Calculated properties

| crystal | symmetry | system | theory | remark | result | experiment |
|---|---|---|---|---|---|---|
| rhombohedral tetraaluminium tricarbide | - | biaxially strained by +1.6% in the (0001) plane | GGA-PBE | - | cell parameter a 3.408 Å; lattice parameter c 25.00 Å; density 2.852 g/cm^3; nearest-neighbor distance averaged over all atoms 1.986 Å; d_min(C–first shell) 1.927 Å; first-shell C bond distance (max.) 2.205 Å | unstrained Al4C3 (D71, R-3m): density 2.95 g/cm³; unstrained Al4C3 (D7_1, R-3m): a = 3.338, c = 25.117 Å |
| InAl2As3 | Cmc21 | - | GGA-PBE | - | VRH shear modulus G 33.60 GPa; Hill-averaged Young's modulus 85.13 GPa; isotropic Poisson ratio (VRH) 0.267; empirically estimated Vickers hardness 5.074 GPa; v_L (polycrystal) 4.955 km s⁻¹ | - |
| YScSi2O7 | C2 | - | GGA-PBE | - | average volume per atom 12.5 Å^3/atom | - |
| montroydite (mercury monoxide) | Pnma | under +2.25% shear between [001] and [100] | PBE+D3(BJ) | without LO-TO splitting | maximum zone-center phonon frequency (no LO-TO splitting) 559 cm-1 | - |
| PbSe | - | sheet, -0.5% uniaxial strain in its plane, at right angles to a shortest lattice vector | r2SCAN meta-GGA | - | lowest zone-center optical phonon frequency (negative if imaginary) 11.80 cm-1 | - |
| carbon (C) | - | ultrathin sheet, -3% uniaxial strain along the shortest lattice vector | GGA-PBE | doubtful | work function Φ 4.12 eV | - |
| SiGe | P3m1 | -1.5% uniaxial strain parallel to [1-100] | PET-OMAD-S (machine-learned potential) | - | lowest zone-center optical phonon frequency (negative if imaginary) 59.26 cm-1 | - |
| rock-salt gallium monoarsenide | - | - | GGA-PBE | - | ΔE_f -0.03 eV atom⁻¹ | GaAs (F-43m): formation enthalpy -17 kcal/mol, or -0.369 eV/atom (298 K) |
| Hf3O | P312 | - | MACE-MPA-0 (machine-learned potential) | - | ΔE_f -1.41 eV atom⁻¹ | - |
| Co2NiPt | I4/mmm | - | revPBE | - | density of states within about 0.2 eV of the Fermi energy 1.093 states/eV per atom; mean carrier speed at the Fermi energy 3.083 10⁵ m/s; spin polarization P close to the Fermi level -71.28 %; largest atomic spin magnetic moment 1.870 Bohr magnetons | - |
| PbSn | R-3m | biaxially strained by -3% in the (10-10) plane | GGA-PBE | - | lowest zone-center optical phonon frequency (negative if imaginary) 30.18 cm-1 | - |
| HfTiZr2O8 | I-42m | +2.25% biaxial strain in the (001) plane | r2SCAN meta-GGA | without LO-TO splitting | maximum zone-center phonon frequency (no LO-TO splitting) 721 cm-1 | - |
| Co2CS | Pmn21 | - | GGA-PBE | - | density 6.070 g/cm^3; nearest-neighbor distance averaged over all atoms 1.964 Å; cell parameter a 2.766 Å; unit cell dimension b 6.187 Å; lattice parameter c 5.178 Å; mean distance d_avg of the 4 nearest atoms from the S site 2.260 Å | - |
| ZrNbCN | R3m | biaxially strained by +2% in the (0001) plane | GGA-PBE | - | average volume per atom 12.1 Å^3/atom | - |
| CoPd3Si4 | Pm | - | GGA-PBEsol | - | d_min(Si–first shell) 2.299 Å; first-shell Si bond distance (max.) 2.853 Å | - |
| barium dichloride (BaCl2) | Pnma | biaxially strained by -0.75% in the (100) plane | rSCAN | doubtful | hole effective mass m_h* harmonically averaged over directions 1.169 m_0 | - |
| TiNbS3Se | P3m1 | - | optB88-vdW | - | ΔE_f -1.25 eV atom⁻¹ | - |
| Si2GeSn | Pm | biaxially strained by +3% in the (010) plane | r2SCAN meta-GGA | - | strain energy 20.58 meV/atom; mean in-plane normal stress in the tension-positive convention 4.379 GPa | - |
| rutile (titanium(IV) oxide) | - | biaxially strained by +1.5% in the (100) plane | GGA-PBE | - | strain energy 4.804 meV/atom; mean in-plane normal stress in the tension-positive convention 4.822 GPa | - |
| MnFeNi6 | P4/mmm | -0.8% uniaxial strain along [001] | GGA-PBE | - | net magnetic moment μ 1.25 μ_B/atom | - |
| Ba2TiSnO6 | P4/mmm | +0.5% biaxial strain in the (001) plane | GGA-PBEsol | - | cell parameter a 4.088 Å; lattice parameter c 8.071 Å; density 6.614 g/cm^3; nearest-neighbor distance averaged over all atoms 2.170 Å; d_min(Ti–first shell) 1.941 Å; first-shell Ti bond distance (max.) 2.044 Å | - |
| Na2CoGaO4 | C2/m | +0.8% uniaxial strain along [010] | PET-OMat-S+D3(BJ) (machine-learned potential) | without LO-TO splitting | maximum zone-center phonon frequency (no LO-TO splitting) 561 cm-1 | - |
| Zr2TaCo2Si3 | Cmc21 | biaxially strained by +0.8% in the (001) plane | PET-OMat-S (machine-learned potential) | - | average volume per atom 15.1 Å^3/atom | - |
| HfPtS4 | P2/m | biaxially strained by +1.6% in the (100) plane | PBE+D3(BJ) | without LO-TO splitting | maximum zone-center phonon frequency (no LO-TO splitting) 341 cm-1 | - |
| Si4C3Ge | Cm | +1% uniaxial strain along [001] | GGA-PBEsol | - | average volume per atom 12.5 Å^3/atom | - |
| NbTaSe2Te2 | P-6m2 | - | rev-vdW-DF2 | - | average volume per atom 24.3 Å^3/atom | - |
| NiSi2 | Fm-3m | - | SevenNet-l3i5 (machine-learned potential) | without LO-TO splitting | maximum zone-center phonon frequency (no LO-TO splitting) 274 cm-1 | - |
| La2ScAlO6 | P-6m2 | - | GGA-PBEsol | - | ΔE_f -3.32 eV atom⁻¹ | - |
| Eu6Pd7Al16 | Fm-3m | - | PBE+U | - | net magnetic moment μ 1.52 μ_B/atom | - |
| NaLiI6O16 | P-4 | 2.5 GPa | GGA-PBE | - | average volume per atom 14.8 Å^3/atom | - |
| lithium hexafluorostannate (Li2SnF6) | P-31m | +1% uniaxial strain parallel to [11-20] | GGA-PBE | - | cell parameter a 5.050 Å; lattice parameter c 4.619 Å; density 3.990 g/cm^3; nearest-neighbor distance averaged over all atoms 2.018 Å; d_min(Li–first shell) 2.049 Å; first-shell Li bond distance (max.) 2.074 Å | unstrained Li2SnF6 (α, Li2ZrF6 type, P-31m): a = 4.95, c = 4.56 Å (low-temperature phase) |
| WPtSe4 | P2/m | 0.5 GPa | optB88-vdW | - | average volume per atom 22.5 Å^3/atom | - |